Calculated properties

Task: estimate the r2SCAN result for Er2Rh3Ge in R-3m, No. 166.
Answer: reflectivity at 450 nm 56 %, reflectivity at 550 nm 57 %, reflectivity at 633 nm 60 % and reflectivity at 650 nm 60 %

Task: estimate the r2SCAN+rVV10 result for LaCuSnTeSe2 in Cmcm, No. 63.
Answer: calculated band-gap energy 1.05 eV

Task: estimate the r2SCAN result for TiTa2Si in Cmcm.
Answer: ε1 at 633 nm 2.2 and ε″(633 nm) 24

Task: estimate the r2SCAN result for CaAlPO in Pmc21, No. 26.
Answer: average atomic basin volume of calcium from Bader analysis 14.0 Å³, average atomic basin volume of aluminum from Bader analysis 4.9 Å³, average atomic basin volume of phosphorus from Bader analysis 39.8 Å³ and average atomic basin volume of oxygen from Bader analysis 17.4 Å³

Task: estimate the r2SCAN+rVV10 result for C12H12Cl4Cu2N6 in C2/c.
Answer: band-gap shift per unit pressure -23.6 meV/GPa, calculated change in band gap per unit volumetric strain 0.24 eV, calculated logarithmic volume derivative of the minimum direct bandgap 0.13 eV, slope of ln(magnetic moment) vs. ln(volume) 0.04 and incompressibility K 10.1 GPa

Q: What does r2SCAN + spin-orbit coupling give for MgInRhO4 in P4122, No. 91?
A: The band gap Eg including spin-orbit coupling (r2SCAN) is 1.88 eV.

Q: What does r2SCAN+rVV10 give for K3ErBi2Te6 in C2/m, No. 12 (remark: 4f levels left out)?
A: The calculated min. direct gap is 2.21 eV.

Q: What does r2SCAN give for SrPdPtIn in R3m?
A: The ε1 at 633 nm is -5.8 and the ε″(633 nm) is 7.7.

Task: estimate the r2SCAN+U result for NpMoO4 in Cmmm, No. 65.
Answer: spin splitting between the valence band edges 2.01 eV and absolute difference between majority- and minority-spin CBM energies 1.06 eV

Task: estimate the r2SCAN result for TaFeRuAl in F-43m, No. 216.
Answer: electron DOS mass mde 0.68 m₀, CB effective density of states at room temperature 1.4e+19 cm^-3, energy of the next conduction band above the lowest one 0.06 eV, effective mass of holes 0.50 m₀, hole DOS effective mass 1.0 m₀ and valence-band effective DOS at room temperature 2.6e+19 cm^-3

Task: estimate the r2SCAN result for Hf6Co5Rh in C2/m, No. 12.
Answer: occupation n_5d per Hf atom 3.1, band center ε_5d − EF of occupied Hf states -2.40 eV, occupation n_3d per Co atom 7.9, band center ε_3d − EF of occupied Co states -1.96 eV, occupation n_4d per Rh atom 8.3 and band center ε_4d − EF of occupied Rh states -3.14 eV

Q: What does r2SCAN+U give for CdUMoO6 in P42nm?
A: The electron DOS mass mde is 4.9 m₀, the CB effective density of states at room temperature is 2.7e+20 cm^-3, the energy of the next same-spin conduction band above the lowest conduction band is 0.04 eV, the energy of the opposite-spin conduction band minimum above the CBM is 0.19 eV, the effective mass of holes is 2.1 m₀ and the hole DOS effective mass is 1.6 m₀.

Q: What does r2SCAN+rVV10 give for C14H12N2O6Zn in C2/c?
A: The stiffness coefficient c46 is -7.6 GPa.

Task: estimate the r2SCAN+rVV10 result for C5H16CdCl2O9P2 in P-1, No. 2.
Answer: band-gap shift per unit pressure -18.7 meV/GPa, calculated change in band gap per unit volumetric strain 0.26 eV, calculated logarithmic volume derivative of the minimum direct bandgap 0.38 eV and incompressibility K 13.7 GPa

Q: What does r2SCAN give for Cr2RhIr in I4/mmm, No. 139?
A: The electronic density of states N(EF) with SO coupling is 1.17 per eV per atom and the cohesive energy with SOC is 4.85 eV atom⁻¹.

Q: What does r2SCAN give for Ti3Ni5 in Ibam, No. 72?
A: The intraband plasma frequency is 2.49 eV, the RMS Fermi velocity is 2.24 ×10⁵ m/s, the bulk resistivity × electron mean free path is 19.0 ×10⁻¹⁶ Ω m², the lowest Drude plasma frequency is 2.14 eV, the maximum Drude plasma frequency is 3.00 eV and the resistivity–mean free path product along the best axis is 12.8 ×10⁻¹⁶ Ω m².